Computed values

| Formula | Case | Method | Remark | Result |
|---|---|---|---|---|
| the aqueous oxidation of the Ge-H bond of Ge(OH)3-H by HO2⁻ | 3 further explicit waters, etchant at 1 mol/L, multistep oxidation | ωB97M-V/SMD//B3LYP-D4 | this method missed its lab check; probably too high, as this functional overestimates saddles with a long O-O bond; ωB97M-V's barriers for Ge and SiGe are far above those from measured etch rates | Gibbs energy of activation at 25 °C taken as the largest increase from the reactants or any preceding minimum 94.6 kJ mol⁻¹; log10(k_Eyring/s⁻¹) per bond at 25 °C with 1 mol/L etchant -3.8; log k2 (Eyring, per bond, k2 in M⁻¹ s⁻¹, 25 °C, infinite dilution) -3.6 |
| HO2⁻-mediated Ge–H bond oxidation of the SiGe model cluster GeH(SiH3)(OH)–H in aqueous solution | stepwise oxidation mechanism, 3 additional explicit waters, etchant concentration 1 mol/L | ωB97M-V/C-PCM//B3LYP-D4 | this method missed its lab check; probably too high, as this functional overestimates saddles with a long O-O bond; ωB97M-V's barriers for Ge and SiGe are far above those from measured etch rates | Gibbs energy of activation at 25 °C taken as the largest increase from the reactants or any preceding minimum 112.1 kJ mol⁻¹; log10(k_Eyring/s⁻¹) per bond at 25 °C with 1 mol/L etchant -6.9 |
| aqueous GeH(SiH3)F-SiH3 + F⁻ reaction (Ge–Si cleavage, SiGe cluster model) | 3 extra explicit H2O, [etchant] = 1 M, associative pathway | ωB97M-V/SMD//B3LYP-D4 | this method missed its lab check; ωB97M-V's barriers for Ge and SiGe are far above those from measured etch rates | Gibbs energy of activation at 25 °C taken as the largest increase from the reactants or any preceding minimum 143.3 kJ mol⁻¹; log10(k_Eyring/s⁻¹) per bond at 25 °C with 1 mol/L etchant -12.3; log k2 (Eyring, per bond, k2 in M⁻¹ s⁻¹, 25 °C, infinite dilution) -12.3 |
| In-As cleavage by aqueous acetic acid in an In(OH)2(H2O)-AsH2 cluster representing InAs | 3 additional explicit water molecules, 1 M etchant, pathway in which the metal first binds the incoming group | LC-ωPBE-D3(BJ)/SMD//B3LYP-D4 | this method missed its lab check; the metal has fewer neighbors than in many solids, so may react far more easily than its film; the metal may hold too few waters; ωB97M-V's barriers on metals are below measured ones | effective activation Gibbs energy at 25 °C (maximum rise above the lowest preceding minimum, reactants and off-path minima included) 77.7 kJ mol⁻¹; log10(k_Eyring/s⁻¹) per bond at 25 °C with 1 mol/L etchant -0.8 |
| the aqueous cleavage of the Si-Cl bond of Si(OSiH3)2(OH)-Cl (a cluster model of SiO2 with leftover Cl) by acid hydrolysis with H3O⁺ | 3 further explicit waters, etchant at 1 mol/L, associative path | LC-ωPBE-D3(BJ)/SMD//B3LYP-D4 | this method missed its lab check; probably too high, as the hydronium must stay beside the bond | Gibbs energy of activation at 25 °C taken as the largest increase from the reactants or any preceding minimum 74.5 kJ mol⁻¹; log10(k_Eyring/s⁻¹) per bond at 25 °C with 1 mol/L etchant -0.3 |
| aqueous oxidation of the Ge-Si bond of GeH-Si at a corner of a ten-atom cage cut from silicon and capped with H, as on a (111) face, with Si elsewhere (a cluster model of SiGe) by peracetic acid | stepwise oxidation mechanism, 3 additional explicit waters, etchant concentration 1 mol/L | ωB97M-V/SMD//B3LYP-D4 | this method missed its lab check; ωB97M-V's barriers for Ge and SiGe are far above those from measured etch rates | Gibbs energy of activation at 25 °C taken as the largest increase from the reactants or any preceding minimum 115.3 kJ mol⁻¹; log10(k_Eyring/s⁻¹) per bond at 25 °C with 1 mol/L etchant -7.4; log k2 (Eyring, per bond, k2 in M⁻¹ s⁻¹, 25 °C, infinite dilution) -7.4 |
| reaction SiH2(OH)-SiF3 + HF2⁻ (Si-Si cleavage, aqueous, Si cluster model) | 3 added explicit waters, c(etchant) = 1 mol/L, associative path instead of the lowest path located | ωB97M-V/C-PCM//B3LYP-D4 | this method missed its lab check | Gibbs energy of activation at 25 °C taken as the largest increase from the reactants or any preceding minimum 25.4 kJ mol⁻¹ |
| oxidation of the Si–Ge bond in the SiGe cluster model Si(GeH3)(OH)2-GeH3 by H2SO5 in aqueous solution | 3 additional explicit water molecules, 1 M preassociated etchant, single-step oxidation | r2SCAN-D4/SMD//B3LYP-D4 | this method missed its lab check; a structure keeps a stray imaginary mode; ωB97M-V's barriers for Ge and SiGe are far above those from measured etch rates | Gibbs energy of activation at 25 °C taken as the largest increase from the reactants or any preceding minimum 48.2 kJ mol⁻¹; lg(k/s⁻¹) per bond from Eyring theory at 25 °C and c(preassociated etchant) = 1 mol/L 4.3 |
| aqueous YF2(H2O)-OY(OH)2(H2O) + F⁻ reaction (Y–O cleavage, Y2O3 cluster model) | 3 additional explicit water molecules, 1 M etchant, pathway in which the metal first binds the incoming group | ωB97M-V/C-PCM//B3LYP-D4 | this method missed its lab check; the metal has fewer neighbors than in many solids, so may react far more easily than its film; the metal may hold too few waters; ωB97M-V's barriers on metals are below measured ones; forms with a further bridge, which can be much lower, were left out | Gibbs energy of activation at 25 °C taken as the largest increase from the reactants or any preceding minimum 61.2 kJ mol⁻¹; log10(k_Eyring/s⁻¹) per bond at 25 °C with 1 mol/L etchant 2.1 |
| oxidation reaction between H2SO5(aq) and the silicon-carbon bond of SiF3-CH3 (cluster representation of a low-permittivity organosilicate) | 3 further explicit waters, etchant at 1 mol/L, its parts already together, an alternative to the lowest path found, one-step oxidation | LC-ωPBE-D3(BJ)/SMD//B3LYP-D4 | this method missed its lab check | Gibbs energy of activation at 25 °C taken as the largest increase from the reactants or any preceding minimum 189.6 kJ mol⁻¹ |
| aqueous-phase reaction of HF with SiH2(SiH3)-SiH3 (Si cluster model) that breaks the Si-Si bond | 3 more waters included explicitly, 1 mol dm⁻³ etchant, proceeds directly with no adduct | r2SCAN-D4/SMD//B3LYP-D4 | this method missed its lab check | Gibbs energy of activation at 25 °C taken as the largest increase from the reactants or any preceding minimum 103.5 kJ mol⁻¹; log10(k_Eyring/s⁻¹) per bond at 25 °C with 1 mol/L etchant -5.3 |
| the aqueous cleavage of the Si-N bond of Si(OSiH3)2(OH)-NHSiH3 (a cluster model of silicon oxynitride) by F⁻ | 3 further explicit waters, etchant at 1 mol/L, associative path | r2SCAN-D4/SMD//B3LYP-D4 | this method missed its lab check; ωB97M-V's Si-N barriers are far below those from measured etch rates | Gibbs energy of activation at 25 °C taken as the largest increase from the reactants or any preceding minimum 50.1 kJ mol⁻¹; log10(k_Eyring/s⁻¹) per bond at 25 °C with 1 mol/L etchant 4.0 |
| aqueous cleavage of the Si-O bond of SiF3-OSO2OH (a cluster model of SiO2 in sulfuric acid) by HF | 3 added explicit waters, c(etchant) = 1 mol/L, associative path instead of the lowest path located | PBE0-D3(BJ)/SMD//B3LYP-D4 | this method missed its lab check | Gibbs energy of activation at 25 °C taken as the largest increase from the reactants or any preceding minimum 22.9 kJ mol⁻¹ |
| aqueous cleavage of the Si-N bond of Si(OPO(OH)2)(OH)2-NHSiH3 (a cluster model of nitride in phosphoric acid) by OH⁻ | 3 added explicit waters, c(etchant) = 1 mol/L, associative path instead of the lowest path located | r2SCAN-D4/SMD//B3LYP-D4 | this method missed its lab check; ωB97M-V's Si-N barriers are far below those from measured etch rates | Gibbs energy of activation at 25 °C taken as the largest increase from the reactants or any preceding minimum 60.2 kJ mol⁻¹ |
| aqueous cleavage of the Ti-N bond of Ti(OOH)(OH)2-NHTi(OH)3 (a cluster model of titanium nitride in peroxide) by HCl | reactants plus 3 explicit H2O, preformed etchant complex conc. 1 M, incoming group attaches to the metal first | ωB97M-V/C-PCM//B3LYP-D4 | this method missed its lab check; the metal has fewer neighbors than in many solids, so may react far more easily than its film; the metal may hold too few waters; ωB97M-V's barriers on metals are below measured ones; forms with a further bridge, which can be much lower, were left out | Gibbs energy of activation at 25 °C taken as the largest increase from the reactants or any preceding minimum 43.4 kJ mol⁻¹; lg(k/s⁻¹) per bond from Eyring theory at 25 °C and c(preassociated etchant) = 1 mol/L 5.2 |
| aqueous-phase scission of the silicon–oxygen bond in Si(OSiH3)2(OH)-OSiH3 (a molecular model for SiO2) by the HF2⁻ ion | 3 extra explicit H2O, [etchant] = 1 M, associative pathway | ωB97M-V/SMD//B3LYP-D4 | this method missed its lab check | Gibbs energy of activation at 25 °C taken as the largest increase from the reactants or any preceding minimum 44.5 kJ mol⁻¹; log10(k_Eyring/s⁻¹) per bond at 25 °C with 1 mol/L etchant 5.0; log k2 (Eyring, per bond, k2 in M⁻¹ s⁻¹, 25 °C, infinite dilution) 5.0 |